Computed values

GaAlN₂ in R3m by LDA => lowest optical-branch frequency at the BZ center (negative for an imaginary mode) 180.4 cm-1
IrSb3 in Im-3 by SevenNet-0 (machine-learned potential) => lowest optical-branch frequency at the BZ center (negative for an imaginary mode) 51.33 cm-1
Si3CO8 in C2 by SevenNet-0 (machine-learned potential) => lowest optical-branch frequency at the BZ center (negative for an imaginary mode) 50.05 cm-1
Mg₃P₂ in P3̄m1 by GGA-PBE => lowest optical-branch frequency at the BZ center (negative for an imaginary mode) 167.2 cm-1
Sc₂AlGaP₄ in P3m1 by MACE-MPA-0 (machine-learned potential) => lowest optical-branch frequency at the BZ center (negative for an imaginary mode) 18.14 cm-1
K₅Cd₂As₃ in I4/mmm by PET-OMat-S (machine-learned potential) => lowest optical-branch frequency at the BZ center (negative for an imaginary mode) 38.01 cm-1
GaInBi₂ in P3m1 by PET-MAD-S 1.6 (machine-learned potential) => lowest optical-branch frequency at the BZ center (negative for an imaginary mode) 27.14 cm-1
Ba₂ZrTiO₆ in Amm2 by r2SCAN+rVV10 => lowest optical-branch frequency at the BZ center (negative for an imaginary mode) 95.12 cm-1
1T-TiTe₂ by r2SCAN+rVV10 => lowest optical-branch frequency at the BZ center (negative for an imaginary mode) 102.5 cm-1
KP₂ in Fd3̄m by SevenNet-0 (machine-learned potential) => lowest optical-branch frequency at the BZ center (negative for an imaginary mode) -474.6 cm-1
Mg₂HfTiO₆ in Fm3̄m by SevenNet-0 (machine-learned potential) => lowest optical-branch frequency at the BZ center (negative for an imaginary mode) -298.6 cm-1
Mg₂CdZnO₄ in Pm, +1.6% biaxial strain in the (001) plane, other dimensions held by GGA-PBEsol => lowest optical-branch frequency at the BZ center (negative for an imaginary mode) 81.80 cm-1
Cu₂Co₃Ni₃ in P4mm by SevenNet-l3i5 (machine-learned potential) => lowest optical-branch frequency at the BZ center (negative for an imaginary mode) 139.5 cm-1
InGa4AlAs6 in P3m1 by GFN1-xTB (tight binding) => lowest optical-branch frequency at the BZ center (negative for an imaginary mode) 22.43 cm-1
LaAsO₄ in I4₁/amd, at 4 GPa by PET-OMat-S+D3(BJ) (machine-learned potential) => lowest optical-branch frequency at the BZ center (negative for an imaginary mode) 38.55 cm-1
Na₂SO in P31m by MACE-MPA-0 (machine-learned potential) => lowest optical-branch frequency at the BZ center (negative for an imaginary mode) 47.39 cm-1